At the DFT (PBEsol) level, a (100)-oriented surface of GeSc2Te4 [I-4m2, #119] (8.9 Å film) shows a calculated band gap of 0.59 eV.